First-principles data

When R-3m TlErS2(0001) on P63/mmc WSe2(0001) is calculated with r2SCAN+rVV10, the work of interfacial separation is 0.199 J m-2, the minimum atom–atom distance between film and substrate is 3.62 Å and the interface dipole potential is 0.0274 eV.

When a tetragonal ThSiO4(110)/orthorhombic Cu2ZnSiS4(110) stack, lattice match 2 is calculated with r2SCAN+rVV10, the work of interfacial separation is 0.688 J m-2, the minimum atom–atom distance between film and substrate is 2.01 Å and the interface dipole potential is -0.548 eV.

When a tetragonal ZrSiS(001)/orthorhombic Ni2Si(001) stack, lattice match 2 is calculated with r2SCAN+rVV10, the work of interfacial separation is 1.35 J m-2, the minimum atom–atom distance between film and substrate is 2.15 Å and the ΔΦ (ZrSiS relative to Ni2Si) is 0.0715 eV.

We ran r2SCAN+rVV10 on a tetragonal CuAlS2(101)/rhombohedral CaPtF6(01-12) stack and found that its work of interfacial separation is 0.766 J m-2, its minimum atom–atom distance between film and substrate is 1.74 Å and its interface dipole potential is 0.113 eV.

We ran r2SCAN+rVV10 on a hexagonal ZrNi3(0001)/W(111) [Im-3m] stack, lattice match 2 and found that its work of interfacial separation is 4.58 J m-2, its minimum atom–atom distance between film and substrate is 2.38 Å and its ΔΦ (ZrNi3 relative to W) is 0.443 eV.

When a cubic TaC(100)/cubic CaO(100) stack is calculated with r2SCAN+rVV10 (remark: this method failed a lab check: work of separation), the work of interfacial separation is 0.801 J m-2.

We ran r2SCAN+rVV10 on a tetragonal BiOI(001)/tetragonal Cu2ZnSnS4(001) stack, lattice match 2 and found that its work of interfacial separation is 0.376 J m-2, its minimum atom–atom distance between film and substrate is 3.07 Å and its interface dipole potential is -0.835 eV.

When a tetragonal NbPd3(101)/rhombohedral RbYS2(10-14) stack is calculated with r2SCAN+rVV10 (remark: this method failed a lab check: work of separation), the work of interfacial separation is 1.76 J m-2.

We ran r2SCAN+rVV10 on a cubic Cu3NbSe4(100)/cubic GaAs(100) stack, lattice match 2 and found that its work of interfacial separation is 0.817 J m-2, its minimum atom–atom distance between film and substrate is 2.31 Å and its interface dipole potential is -0.301 eV.

When a hexagonal Dy(10-10)/tetragonal AlGaAs2(100) [zincblende (110)] stack is calculated with r2SCAN+rVV10 (remark: this method failed a lab check: work of separation), the work of interfacial separation is 2.26 J m-2.

We ran r2SCAN+rVV10 on a hexagonal Tl(10-11)/orthorhombic TiSi(001) stack and found that its work of interfacial separation is 1.46 J m-2, its minimum atom–atom distance between film and substrate is 2.92 Å and its ΔΦ (Tl relative to TiSi) is -0.305 eV.

When a cubic Na(110)/rhombohedral PdCoO2(01-15) stack, lattice match 3 is calculated with r2SCAN+rVV10, the work of interfacial separation is 1.94 J m-2, the minimum atom–atom distance between film and substrate is 2.11 Å and the ΔΦ (Na relative to PdCoO2) is -2.87 eV.

We ran r2SCAN+rVV10 on a tetragonal Ti5Se4(110)/tetragonal TaMoN(001) stack and found that its work of interfacial separation is 1.14 J m-2, its minimum atom–atom distance between film and substrate is 2.20 Å and its ΔΦ (Ti5Se4 relative to TaMoN) is 0.911 eV.

When I41/a SrAu2O4(110) on P-4m2 Ga2AsP(100) [zincblende (110)] is calculated with r2SCAN+rVV10, the work of interfacial separation is 2.10 J m-2, the minimum atom–atom distance between film and substrate is 1.66 Å and the interface dipole potential is 0.126 eV.

We ran r2SCAN+rVV10 on a cubic ScNi2(100)/cubic TiC(100) stack and found that its work of interfacial separation is 3.11 J m-2, its minimum atom–atom distance between film and substrate is 2.00 Å and its ΔΦ (ScNi2 relative to TiC) is -0.257 eV.

We ran r2SCAN+rVV10 on an orthorhombic Mg2SiO4(010)/hexagonal Ca5P3O12F(10-11) stack and found that its work of interfacial separation is 1.36 J m-2, its minimum atom–atom distance between film and substrate is 1.96 Å and its interface dipole potential is 0.569 eV.

When a tetragonal MnPt(110)/W(110) [Im-3m] stack is calculated with r2SCAN+rVV10, the work of interfacial separation is 4.57 J m-2, the minimum atom–atom distance between film and substrate is 2.58 Å and the ΔΦ (MnPt relative to W) is -0.366 eV.

When P3m1 CuScS2(11-20) on Fm-3m PbS(110) is calculated with r2SCAN+rVV10, the work of interfacial separation is 0.710 J m-2, the minimum atom–atom distance between film and substrate is 2.37 Å and the interface dipole potential is 0.795 eV.

We ran r2SCAN+rVV10 on a cubic TlBr(110)/tetragonal CuInS2(110) stack and found that its work of interfacial separation is 0.563 J m-2, its minimum atom–atom distance between film and substrate is 2.71 Å and its interface dipole potential is -0.834 eV.

We ran r2SCAN+rVV10 on an orthorhombic PdSe2(001)/tetragonal BaCu2O2(001) stack and found that its work of interfacial separation is 0.876 J m-2, its minimum atom–atom distance between film and substrate is 2.39 Å and its interface dipole potential is 1.39 eV.

We ran r2SCAN+rVV10 on I-43m Li3NbO4(100) on P42/nmc ZrO2(001) and found that its work of interfacial separation is 0.867 J m-2, its minimum atom–atom distance between film and substrate is 1.95 Å and its interface dipole potential is -1.34 eV.

When an orthorhombic TaB(001)/cubic GeTe(100) stack is calculated with r2SCAN+rVV10 (remark: this method failed a lab check: work of separation), the work of interfacial separation is 2.58 J m-2.

When an orthorhombic ZrTe5(010)/cubic Cu(110) stack, lattice match 2 is calculated with r2SCAN+rVV10, the work of interfacial separation is 1.00 J m-2, the minimum atom–atom distance between film and substrate is 2.39 Å and the ΔΦ (ZrTe5 relative to Cu) is 0.254 eV.

We ran r2SCAN+rVV10 on Fm-3m Pb(100) on Pnma Sb2S3(100) (remark: this method failed a lab check: work of separation) and found that its work of interfacial separation is 0.380 J m-2.